At the DFT (PBEsol) level, monoclinic MgNa₂Se₄Zr (P2/m) (remark: doubtful) shows a one-third of the trace of the high-frequency dielectric tensor of 8.540 and a static refractive index n(0) averaged over directions of 2.922.
According to r²SCAN-L, the point defect V_{S} (q = 0) (site 6 of 7) in triclinic MgS₇TeZn₇ (P1) (32-atom cell, from the pure elements) (remark: doubtful: it includes the strain energy of another functional's geometry) has a formation energy E_f of 3.92 eV.
According to r²SCAN+D4+SOC, a nanosheet of triclinic CuC₃NH₄I (P1̄) (1 layer) (remark: doubtful: it includes the strain energy of another functional's geometry) has a formation energy of -0.14 eV atom⁻¹.
According to HSE06 hybrid DFT, rhombohedral Al₃As₆In₄P (R3m) has a computed largest energy gap near the Fermi level of 1.211 eV and a computed highest occupied to lowest unoccupied eigenvalue gap of 1.211 eV.
According to r²SCAN+rVV10, Nb3In (Pm-3n) has a DOS near EF (about ±0.4 eV) of 1.241 states/eV per atom.
According to r2SCAN meta-GGA, the point defect Ga_{Co} (site 5 of 5) in tetragonal Co₁₄IrNi (P4/mmm) (1 in 28) has a substitution energy of -0.26 eV.
At the HSE06 hybrid DFT level, the (112̄0) surface of hexagonal LiPbYb (P6̄m2) (7.3 Å film) shows a computed band gap of 0.00 eV.
At the r2SCAN meta-GGA level, the (110) surface of Sc3HfCu2 (P4mm) (6.7 Å film) (remark: doubtful) shows an electron work function of 3.32 eV.
According to DFT-LDA, the (001) surface of LaCoGe2 (Cmcm) (8.4 Å film) has a DOS near EF (about ±0.2 eV) of 0.879 states/eV per atom.
According to MACE-MPA-0 (machine-learned potential), the point defect Si_{Sb} in orthorhombic BaInSb (Pnma) (1 in 8) has a substitution energy of 1.55 eV.
At the v2-sregTM level, the (10-11) surface of Mg3Zr2 (R-3m) (11.0 Å film) shows an electron work function of 3.76 eV.
According to r2SCAN meta-GGA, the (010) surface of orthorhombic CrFe₂Rh₃ (Cmmm) (11.2 Å film) (remark: doubtful: it includes the strain energy of another functional's geometry) has a specific surface energy of 1.79 J/m².
According to HSE06 hybrid DFT, the point defect Nb_{Ta} in trigonal barium calcium tantalate (P3̄m1) (1 in 6) has a substitution energy of 0.70 eV.
According to r2SCAN meta-GGA, the (010) surface of monoclinic C₂NTe₃Y₆ (C2/m) (11.3 Å film) has an avg. NN distance rNN of 2.539 angstrom, a film thickness measured between the outermost atomic centers of 10.54 angstrom and a shortest nearest-neighbor distance of 2.281 angstrom.
At the mTASK level, Ba substituting for K (10-fold site) in K3PdH5 (P4/mbm) (1 in 12) shows a M_tot per cell of 1 μB and a maximum spin magnetic moment on a single atom of 0.082 μB.
At the DFT (PBEsol) level, the (001) surface of orthorhombic MgNiSc (Cmcm) (5.7 Å film) shows a DOS near EF (about ±0.2 eV) of 0.801 states/eV per atom.
According to HSE03, the point defect Oᵢ (q = 0) in tetragonal MnPt₇ (I4/mmm) (32-atom cell) (remark: doubtful) has a M_tot per cell of 2.074 μB.
According to r²SCAN+D3(BJ)-ATM+SOC, Sr substituting for La (next to 3 As and 3 Se) in La8As4PSe3 (R-3m) (1 in 16) has a DOS near EF (about ±0.4 eV) of 0.317 states/eV per atom.
According to r²SCAN+rVV10, a neutral Pt-on-Co antisite (site 1 of 2) in Co4PtNi3 (Pmma) (32-atom cell, from the pure elements) (remark: doubtful: it includes the strain energy of another functional's geometry) has a formation energy E_f of 0.07 eV.
At the DFT (PBEsol) level, SrPtPoO6 (P312) shows an average electron effective mass of 1.03 m₀.
At the DFT (PBEsol) level, a slab model of the (010) surface of NiPt₅ (about 12 Å thick, with Cu for the outermost Pt) shows a total magnetic moment per atom of 0.20 μB/atom.
According to optB86b-vdW, the point defect As_{Se} in rhombohedral Bi₃SbSeTe₅ (R3m) (1 in 4) (remark: doubtful: it includes the strain energy of another functional's geometry) has a substitution energy of 1.05 eV.
According to r2SCAN meta-GGA, the (112̄0) surface of hexagonal MgPbSSe (P6̄m2) (6.0 Å film) has an ionization energy of 5.11 eV.
At the DFT (PBEsol) level, the (112̄0) surface of rhombohedral MgSrZn₂ (R3̄m) (4.6 Å film) shows a specific surface energy of 0.73 J/m².